Computed values

| Formula | Symmetry | Case | Functional | Result |
|---|---|---|---|---|
| ZrSi2CGe2 | Imm2, orthorhombic | +3% isotropic strain within the (100) plane | PET-OMat-S (machine-learned potential) | strain energy per atom 17.97 meV per atom; average of the two in-plane principal stresses (tension taken as positive) 4.917 GPa |
| AuPS2 | Cm, monoclinic | +2.4% [001] uniaxial strain, lateral dimensions fixed | r2SCAN+D3(BJ) | strain energy per atom 2.809 meV per atom; σ_uniaxial (tensile > 0) 1.704 GPa |
| Cs3RbTe2 | P-4m2 | +0.75% biaxial strain in the (001) plane | DFT (PBEsol) | strain energy per atom 0.379 meV per atom; average of the two in-plane principal stresses (tension taken as positive) 0.147 GPa |
| antiperovskite Sr3PbO | Pm-3m, cubic | -2% isotropic strain within the (110) plane | vdW-DF2 | strain energy per atom 7.445 meV per atom; average of the two in-plane principal stresses (tension taken as positive) -2.040 GPa |
| α-gallium sesquioxide | R-3c, rhombohedral | +2% isotropic strain within the (10-10) plane | DFT (PBEsol) | strain energy per atom 8.226 meV per atom; average of the two in-plane principal stresses (tension taken as positive) 6.925 GPa |
| InGa2AlAs4 | Pmm2, orthorhombic | under biaxial strain of +2.4% in the (100) plane, other dimensions fixed | SevenNet-0 (machine-learned potential) | strain energy per atom 10.68 meV per atom; average of the two in-plane principal stresses (tension taken as positive) 2.697 GPa |
| Sn4GeSi3 | R3m, rhombohedral | under +6.75% shear between [1-100] and [0001] | HISS | strain energy per atom 14.55 meV per atom; shear stress 2.577 GPa |
| NaRa2O6Br | Fm-3m, cubic | under biaxial strain of -1.5% in the (001) plane, other dimensions fixed | DFT (r2SCAN) | strain energy per atom 4.306 meV per atom; average of the two in-plane principal stresses (tension taken as positive) -3.266 GPa |